Calculated properties

| compound | case | theory | remark | result |
|---|---|---|---|---|
| gaseous HfCp2H | name: bis(cyclopentadienyl)hydridohafnium | binary-encounter-Bethe (BEB) theory on G0W0 levels//ωB97X-D3(BJ) | not checked against measurements | maximum total electron-impact ionization cross section 30.4 Å²; peak position of the electron-impact ionization cross section 68 eV |
| gaseous SnBr3 | name: tin tribromide | binary-encounter-Bethe (BEB) theory on G0W0 levels//ωB97X-D3(BJ) | this method missed its lab check | maximum total electron-impact ionization cross section 16.9 Å² |
| gaseous MoOS | name: oxosulfidomolybdenum | binary-encounter-Bethe (BEB) theory on G0W0 levels//ωB97X-D3(BJ) | not checked against measurements | maximum total electron-impact ionization cross section 11.3 Å²; peak position of the electron-impact ionization cross section 68 eV |
| gaseous InMe3(C2H4) | name: (ethylene)trimethylindium | binary-encounter-Bethe (BEB) theory on G0W0 levels//ωB97X-D3(BJ) | this method missed its lab check | maximum total electron-impact ionization cross section 20.5 Å² |
| gaseous GaMe(vinyl) | name: methyl(vinyl)gallium | binary-encounter-Bethe (BEB) theory on Hartree-Fock orbitals with an ωB97M-V threshold | this method missed its lab check | maximum total electron-impact ionization cross section 11.3 Å² |
| gaseous Zn(nBu) | name: butylzinc | binary-encounter-Bethe (BEB) theory on G0W0 levels//ωB97X-D3(BJ) | this method missed its lab check | maximum total electron-impact ionization cross section 15.3 Å² |
| gaseous BH2(PH3) | name: dihydrido(phosphine)boron | binary-encounter-Bethe (BEB) theory on Hartree-Fock orbitals with an ωB97M-V threshold | this method missed its lab check | maximum total electron-impact ionization cross section 7.78 Å² |
| gaseous SnCl4(SMe2) | name: tetrachloro(dimethyl sulfide)tin | binary-encounter-Bethe (BEB) theory on Hartree-Fock orbitals with an ωB97M-V threshold | this method missed its lab check | maximum total electron-impact ionization cross section 24.0 Å² |
| gaseous GaMe(OtBu) | name: (tert-butoxo)(methyl)gallium | binary-encounter-Bethe (BEB) theory on G0W0 levels//ωB97X-D3(BJ) | this method missed its lab check | maximum total electron-impact ionization cross section 20.2 Å² |
| gaseous Si(OH) | name: hydroxosilicon | binary-encounter-Bethe (BEB) theory on G0W0 levels//ωB97X-D3(BJ) | this method missed its lab check | maximum total electron-impact ionization cross section 5.81 Å² |
| gaseous Pd(CO)3 | name: tricarbonylpalladium | binary-encounter-Bethe (BEB) theory on G0W0 levels//ωB97X-D3(BJ) | not checked against measurements | maximum total electron-impact ionization cross section 15.3 Å²; peak position of the electron-impact ionization cross section 89 eV |
| gaseous Ti(vinyl)(OMe)3 | name: trimethoxo(vinyl)titanium | binary-encounter-Bethe (BEB) theory on G0W0 levels//ωB97X-D3(BJ) | not checked against measurements | maximum total electron-impact ionization cross section 24.1 Å²; peak position of the electron-impact ionization cross section 79 eV |
| gaseous Al(NCO) | name: (isocyanato)aluminium | binary-encounter-Bethe (BEB) theory on Hartree-Fock orbitals with an ωB97M-V threshold | this method missed its lab check | maximum total electron-impact ionization cross section 7.19 Å² |
| gaseous GaH2(SiMe3) | name: dihydrido(trimethylsilyl)gallium | binary-encounter-Bethe (BEB) theory on Hartree-Fock orbitals with an ωB97M-V threshold | this method missed its lab check | maximum total electron-impact ionization cross section 16.0 Å² |
| gaseous Sb(vinyl)3 | name: trivinylantimony | binary-encounter-Bethe (BEB) theory on G0W0 levels//ωB97X-D3(BJ) | this method missed its lab check | maximum total electron-impact ionization cross section 20.9 Å² |
| gaseous InF2(OH) | name: difluoro(hydroxo)indium | binary-encounter-Bethe (BEB) theory on G0W0 levels//ωB97X-D3(BJ) | this method missed its lab check | maximum total electron-impact ionization cross section 8.35 Å² |